{"formula": "K4AtO6", "sg": "R-3c, #167", "xc": "r2SCAN", "magnetic moment per atom [μB/atom]": 0.09}
{"formula": "Cs2ReI4Cl2", "sg": "C2/m, #12", "xc": "r2SCAN+rVV10", "magnetic moment per atom [μB/atom]": 0.00}
{"formula": "NiSb2F8", "sg": "C2/c, #15", "xc": "r2SCAN+U", "magnetic moment per atom [μB/atom]": 0.00}
{"formula": "La4AgC", "sg": "C2/c, #15", "xc": "r2SCAN", "magnetic moment per atom [μB/atom]": 0.20}